Calculated properties

Crystal  Space group  Theory  Remark  Formation energy referenced to the R3c phases of ZnHfO3 and ZnHfS3 [meV/atom]
ZnHfS2O  Cc  HSE06  doubtful: the cell and its end members may not have kept one structure  2.845